DFT results

Crystal, Symmetry, Method, Calculated minimum vertical band gap [eV]
Cd3PbTe4, Amm2, HSE06, 1.538
YInSc5N7, Cm, PBE, 1.063